Compound	Space group	Functional	Remark	Computed binding energy of the exciton that the optical gap counts [eV]
LiSnPS	Pca21	the Wannier-Mott model (on r2SCAN's masses and permittivity)	by the Wannier-Mott model	0.07